r2SCAN+rVV10 run on trigonal PbLi2F6 (P-31m) finished: calculated density = 5.60 g/cm³, E_compound − E_competing phases = -80 meV atom⁻¹, E_coh per atom = 3.94 eV/atom
vdW-DF-cx run on monoclinic SnBaS2 (P21/m) finished: calculated density = 4.69 g/cm³; vs experiment: SnBaS2 (monoclinic, P21/c): density 4.65 g/cm³ (calculated from X-ray cell)
DFT-r2SCAN run on double perovskite Ca3TeO6 finished: calculated density = 4.40 g/cm³, E_coh per atom = 5.17 eV/atom
DFT-r2SCAN run on orthorhombic NiNdGe (Pnma) finished: calculated density = 8.01 g/cm³, electronic density of states at the Fermi level N(E_F) = 0.844 per eV per atom
DFT-r2SCAN run on Ag5Au3Sn4O12 (P-62m) finished: calculated density = 8.54 g/cm³, E_coh per atom = 3.94 eV/atom, electronic density of states at the Fermi level N(E_F) = 0.172 per eV per atom
DFT-r2SCAN run on Rh2Ga2Ge (P-3m1) finished: calculated density = 8.95 g/cm³, E_compound − E_competing phases = 78 meV atom⁻¹, E_coh per atom = 4.59 eV/atom, electronic density of states at the Fermi level N(E_F) = 0.45 per eV per atom
DFT-r2SCAN run on trigonal AlSc2F9 (P-3m1) finished: calculated density = 2.72 g/cm³, E_compound − E_competing phases = 6 meV atom⁻¹, E_coh per atom = 5.75 eV/atom
r2SCAN+U run on triclinic Cr2Ag2O7 (P-1) finished: calculated density = 4.74 g/cm³, E_compound − E_competing phases = -8 meV atom⁻¹; vs experiment: density 4.77 g/cm³
r2SCAN+rVV10 run on orthorhombic Rh3Ru3Cs2P5 (Imm2) finished: calculated density = 6.52 g/cm³, E_compound − E_competing phases = 61 meV atom⁻¹, E_coh per atom = 5.11 eV/atom, electronic density of states at the Fermi level N(E_F) = 0.44 per eV per atom
DFT-r2SCAN run on tetragonal Pt2CsSi2 (I4/mmm) finished: calculated density = 7.70 g/cm³, E_coh per atom = 4.81 eV/atom, electronic density of states at the Fermi level N(E_F) = 0.524 per eV per atom
DFT-r2SCAN run on orthorhombic Co2LuSiC (Cmcm) finished: calculated density = 8.94 g/cm³, E_compound − E_competing phases = -41 meV atom⁻¹, E_coh per atom = 5.78 eV/atom, electronic density of states at the Fermi level N(E_F) = 0.31 per eV per atom
DFT-r2SCAN run on trigonal Y2BrF5 (P-3) finished: calculated density = 4.95 g/cm³, E_compound − E_competing phases = 19 meV atom⁻¹, E_coh per atom = 5.82 eV/atom
DFT-PBE run on hexagonal VAuS2 (P-6m2) finished: calculated density = 7.61 g/cm³, E_compound − E_competing phases = -44 meV atom⁻¹, E_coh per atom = 4.36 eV/atom, electronic density of states at the Fermi level N(E_F) = 0.09 per eV per atom
DFT-PBEsol run on tetragonal PtRh4Sc2B2Te (P4/mbm) finished: calculated density = 10.03 g/cm³, electronic density of states at the Fermi level N(E_F) = 0.54 per eV per atom
rev-vdW-DF2 run on trigonal HfK2I6 (P-3) finished: calculated density = 4.57 g/cm³
DFT-r2SCAN run on orthorhombic TlRu2Er2 (Cmmm) finished: calculated density = 10.98 g/cm³, E_compound − E_competing phases = 91 meV atom⁻¹, electronic density of states at the Fermi level N(E_F) = 0.69 per eV per atom
DFT-r2SCAN run on hexagonal Be2Ta6B10H (P-62m), spin-paired calculation finished: calculated density = 11.83 g/cm³, E_coh per atom = 6.89 eV/atom, electronic density of states at the Fermi level N(E_F) = 0.222 per eV per atom
DFT-r2SCAN run on tetragonal Cu2BaO2 (I41/amd) finished: calculated density = 5.98 g/cm³, E_compound − E_competing phases = -4 meV atom⁻¹, E_coh per atom = 4.60 eV/atom
DFT-r2SCAN run on orthorhombic Sc2Ba2O5 (Ima2) finished: calculated density = 5.03 g/cm³, E_compound − E_competing phases = 33 meV atom⁻¹, E_coh per atom = 6.33 eV/atom
r2SCAN+rVV10 run on α-Zn2BaAs2 (Pnma) finished: calculated density = 6.09 g/cm³, E_compound − E_competing phases = -121 meV atom⁻¹, E_coh per atom = 3.19 eV/atom
DFT-r2SCAN run on orthorhombic Nb2KO4 (Pmm2) finished: calculated density = 4.71 g/cm³, E_compound − E_competing phases = 34 meV atom⁻¹, E_coh per atom = 6.17 eV/atom, electronic density of states at the Fermi level N(E_F) = 0.30 per eV per atom
DFT-PBE run on Y2B2Cl (P-6m2) finished: calculated density = 4.95 g/cm³, E_compound − E_competing phases = 29 meV atom⁻¹, E_coh per atom = 5.45 eV/atom, electronic density of states at the Fermi level N(E_F) = 0.30 per eV per atom
r2SCAN+rVV10 run on ErLuCl6 (R-3) finished: calculated density = 4.38 g/cm³, E_compound − E_competing phases = 13 meV atom⁻¹
r2SCAN+rVV10 run on tetragonal BaO2 (I4/mmm), no spin finished: calculated density = 5.74 g/cm³, E_coh per atom = 4.81 eV/atom; vs experiment: BaO2 (tetragonal, I4/mmm): density 5.43 g/cm³
r2SCAN+U run on orthorhombic MoBi2O6 (Fmm2) finished: calculated density = 8.00 g/cm³, E_compound − E_competing phases = 13 meV atom⁻¹; vs experiment: MoBi2O6 (γ, koechlinite, Pca21): density 8.26 g/cm³ (pycnometry)
DFT-r2SCAN run on tetragonal Sc2CO (I41/amd) finished: calculated density = 4.12 g/cm³, E_compound − E_competing phases = -165 meV atom⁻¹, E_coh per atom = 6.77 eV/atom, electronic density of states at the Fermi level N(E_F) = 0.03 per eV per atom
r2SCAN+rVV10 run on tetragonal Ir2BaP2 (I4/mmm) finished: calculated density = 9.83 g/cm³, E_coh per atom = 5.87 eV/atom, electronic density of states at the Fermi level N(E_F) = 0.48 per eV per atom
r2SCAN+rVV10 run on wurtzite LaN (P63mc) finished: calculated density = 5.86 g/cm³, E_coh per atom = 6.05 eV/atom; vs experiment: LaN (Fm-3m): density 6.73 g/cm³, cohesive energy 289 kcal/mol (six-coordinate structure)
r2SCAN+rVV10 run on monoclinic IrCoNa2S4 (P2/m) finished: calculated density = 5.27 g/cm³, E_compound − E_competing phases = 18 meV atom⁻¹, E_coh per atom = 4.23 eV/atom
r2SCAN+rVV10 run on hexagonal BaNaSb (P-62m) finished: calculated density = 4.47 g/cm³, E_compound − E_competing phases = -80 meV atom⁻¹, E_coh per atom = 3.12 eV/atom
r2SCAN+rVV10 run on rhombohedral NbCsO3 (R-3) finished: calculated density = 5.21 g/cm³, E_compound − E_competing phases = 32 meV atom⁻¹, E_coh per atom = 5.96 eV/atom
r2SCAN+rVV10 run on rhombohedral AlCuTl2Cl6 (R3) finished: calculated density = 4.98 g/cm³, E_coh per atom = 3.41 eV/atom